Computed values

* Pb4SSe2Te [F222]: mBJ median photon energy hν for optical transitions 2.927 eV
* hexagonal SrO [P63/mmc], -1% biaxial strain parallel to (11-20): HSE06+BSE median photon energy hν for optical transitions 7.916 eV